{"compound": "hydroxylated α-Al2O3(0001), with 15.3 bridging OH per nm²", "system": "C atom (in C8H11O2Si; bonded to 3 H and O; one of 2 alike) of the adsorbed product of the step O-H* + SiPh(OMe)3 → O-SiPh(OMe)2* + MeOH, coverage 0.73 per nm²", "method": "PBEsol ΔSCF on r2SCAN+rVV10 geometries", "remark": "not checked against measurements; the product may have lower forms", "core-level C 1s binding-energy shift (relative to C bonded to 3 H and O in gaseous SiPh(OMe)3) [eV]": -1.01}